rev-vdW-DF2 run on SiH2SiH2 adsorbed on Ni-terminated δ-Ni2Si(100) (axes b < a < c) finished: d_min(Si–Ni), adsorbate Si to surface Ni = 2.31 Å, shortest bond from adsorbate Si to surface Si = 2.86 Å, d_min(H–Ni), adsorbate H to surface Ni = 1.62 Å, largest Si-H bond length inside the adsorbate = 1.68 Å, intramolecular Si–Si bond length of the adsorbed species = 2.37 Å
rev-vdW-DF2 run on SiCl2CH3 adsorbed on Ni(111) finished: d_min(Si–Ni), adsorbate Si to surface Ni = 2.19 Å, d_min(Cl–Ni), adsorbate Cl to surface Ni = 2.41 Å, r(C–H) within the adsorbate = 1.10 Å, r(C–Si) within the adsorbate = 1.88 Å, r(Si–Cl) within the adsorbate = 2.20 Å
r2SCAN+rVV10 run on SiCl2 adsorbate on a clean NiAl(110) substrate, 1.08 intact molecules per nm² finished: d_min(Si_ads-Ni_surf) = 2.24 Å, maximum adsorption-induced Si–Cl bond length change = 0.011 Å
rev-vdW-DF2 run on cyclo[C(CH2CH3)(SiI2)CHCHCHCH] adsorbed on Ni/Si-terminated NiSi(010) (axes b < a < c) (remark: some starts fell apart, so it may be short-lived) finished: d_min(Si–Ni), adsorbate Si to surface Ni = 2.25 Å, shortest bond from adsorbate Si to surface Si = 2.81 Å, d_min(I–Ni), adsorbate I to surface Ni = 2.67 Å, d_min(C–Ni), adsorbate C to surface Ni = 2.19 Å, d_min(C–Si), adsorbate C to surface Si = 1.94 Å, longest C-C bond length in the adsorbate = 1.57 Å